Calculated properties

| Crystal | System | Method | Remark | ΔE_a vs Ti self-diffusion, vacancy hop (barrier difference − binding) [eV] |
|---|---|---|---|---|
| Y substituting for Ti in amorphous Ti42C17N41 | averaged over sites | r2SCAN meta-GGA | not checked against measurements; a learned potential made the glass; some hops differ from the host atom's; some hops end in hardly any well; sites were chosen for an easy hop of the host's atom | -1.67 |